Calculated properties

hexagonal CsCl (space group P6₃/mmc, hexagonal)
functional: DD-PBE0
computed band gap: 8.27 eV
experimental value: CsCl (Pm-3m): band gap = 8.3 eV

In5AlSb6 (space group Pmm2)
functional: PET-OMAD-S (machine-learned potential)
elastic Debye temperature: 202.4 K

AsNO (space group P32)
functional: DD-RSH-CAM
computed band gap: 4.84 eV

RbLiSnCl6 (space group P312), at 1 GPa
functional: GGA-PBEsol
lowest optical phonon at the zone centre (negative if imaginary): 44.76 cm⁻¹
mean electronic relative permittivity: 2.844
long-wavelength refractive index (mean over directions): 1.686
birefringence (extraordinary less ordinary index): -0.088

monoclinic Zn₂SSe (space group C2, monoclinic)
functional: r²SCAN
lattice constant a: 5.528 Å
lattice constant b: 5.526 Å
lattice constant c: 5.527 Å
density: 4.756 g/cm³
mean distance to the nearest neighbour: 2.373 Å
mean distance from Se to its 4 nearest neighbours: 2.435 Å

trigonal CaMg₂P₂ (space group P3̄m1, trigonal)
functional: PET-OMat-S (machine-learned potential)
remark: without LO-TO splitting
top optical phonon: 317 cm-1

tetragonal NaBaBi (space group P4/nmm, tetragonal)
functional: GGA-PBEsol
remark: doubtful: the gap is so narrow that the bands may be inverted
mean electron mass: 0.07 m_e

tetragonal FePtSi₂ (space group P4/mmm, tetragonal)
functional: r²SCAN
density of states within about 0.2 eV of the Fermi level: 0.266 states/eV per atom
mean Fermi velocity: 7.615 10⁵ m/s
spin polarisation near the Fermi level: 9.93 %
largest spin moment on one atom: 1.725 μB

monoclinic Cu₃Au₂Sn (space group C2/m, monoclinic)
functional: LDA
remark: doubtful: it relaxed to a cell whose proportions differ from the given one's by over 8%
density of states within about 0.2 eV of the Fermi level: 0.276 states/eV per atom

Nb4PdAg (space group Cmmm)
functional: MACE-MPA-0 (machine-learned potential)
shear modulus (Hill average): 57.52 GPa
Young's modulus (Hill average): 154.1 GPa
Poisson's ratio (Hill average): 0.339
longitudinal speed of sound in a polycrystal: 5.045 km/s
transverse speed of sound in a polycrystal: 2.488 km/s
elastic Debye temperature: 320.6 K

rhombohedral Li₂TlAsI₆ (space group R3̄, rhombohedral), +2% uniaxial strain along [0001]
functional: HSE
volume: 38.9 Å³/atom

orthorhombic Al₃As₂N (space group Cmc2₁, orthorhombic)
functional: r²SCAN
remark: doubtful
mean electron mass: 0.34 m_e

rhombohedral KNdSe₂ (space group R3̄m, rhombohedral)
functional: HISS
net moment: 0.75 μB/atom

barium monoferrite (BaFe2S4) (space group I4/m)
functional: HSE03
computed band gap: 2.25 eV

monoclinic ZnCd₂Ge₃As₆ (space group C2, monoclinic)
functional: HSE
computed band gap: 0.00 eV

trigonal Ti₆As (space group P3̄1m, trigonal)
functional: r2SCAN+rVV10
remark: doubtful: it includes the strain energy of another functional's geometry
energy of formation: -0.12 eV/atom